DFT results

DFT (r2SCAN) run on LiY4ZnAl2 (space group R-3m, no. 166) finished: Re ε_r at 633 nm wavelength = 2.9, imaginary part of the relative permittivity at 633 nm = 22
r2SCAN+rVV10 run on Ba2MgZnSb4 (space group I-4m2) finished: Re ε_r at 633 nm wavelength = 6.7, imaginary part of the relative permittivity at 633 nm = 3.9
r2SCAN+rVV10 run on La6IrS5 (space group C2/m, no. 12) finished: Re ε_r at 633 nm wavelength = -0.18, imaginary part of the relative permittivity at 633 nm = 3.3
DFT (r2SCAN) run on Au3SnSb2 (space group I4/mmm) finished: Re ε_r at 633 nm wavelength = -32, imaginary part of the relative permittivity at 633 nm = 24
DFT (r2SCAN) run on YRh4Ag (space group F-43m, no. 216) finished: Re ε_r at 633 nm wavelength = -10, imaginary part of the relative permittivity at 633 nm = 17
DFT (r2SCAN) run on ordered RhIn0.25Ga0.75 (space group I4/mmm, no. 139) finished: Re ε_r at 633 nm wavelength = 3.2, imaginary part of the relative permittivity at 633 nm = 14
DFT (r2SCAN) run on Mg8Pt2Cu (space group C2/m) finished: Re ε_r at 633 nm wavelength = -19, imaginary part of the relative permittivity at 633 nm = 14
DFT (r2SCAN) run on HfZrSbP (space group P63mc, no. 186) finished: Re ε_r at 633 nm wavelength = 4.2, imaginary part of the relative permittivity at 633 nm = 14
DFT (r2SCAN) run on orthorhombic MnP (space group Pnma) finished: Re ε_r at 633 nm wavelength = 7.2, imaginary part of the relative permittivity at 633 nm = 20
DFT (r2SCAN) run on SrSnSe2F (space group P4/nmm, no. 129) finished: Re ε_r at 633 nm wavelength = 2.7, imaginary part of the relative permittivity at 633 nm = 2.2
DFT (r2SCAN) run on NiRh4ZnIn2 (space group P4/mmm) finished: Re ε_r at 633 nm wavelength = -3.6, imaginary part of the relative permittivity at 633 nm = 24
DFT (r2SCAN) run on Ba2Ga5Sn3 (space group P-4m2, no. 115) finished: Re ε_r at 633 nm wavelength = 1.3, imaginary part of the relative permittivity at 633 nm = 32